Calculated properties

According to r²SCAN, orthorhombic W₃O₈ (space group Cmmm, no. 65) has a theoretical density of 8.98 g/cc, an energy above the lowest-energy combination of other phases of 54 meV per atom, a cohesive energy of 6.47 eV atom⁻¹ and an electronic density of states at the Fermi level N(E_F) of 0.24 per eV per atom.
According to r²SCAN, tetragonal GdHg₂Sn (space group P4/mmm, no. 123) has a largest atom-resolved magnetic moment of 7.18 Bohr magnetons, a saturation magnetic polarisation J_s of 0.00 T, a magnitude of the spin polarization at the Fermi level of 0.00 % and an energy by which FM order is favored over the best competing order of -25 meV per magnetic atom.